First-principles data

1. Ba₂MgO₃ (barium magnesium oxide) (#15): DFT-r2SCAN O rms displacement from equilibrium along a, ⟨u_a²⟩^(1/2), at 298 K 0.117 Å, root mean square displacement (RMSD) of O along the crystallographic b axis at 298 K 0.103 Å, root-mean-square displacement of oxygen along the c axis at 298 K 0.099 Å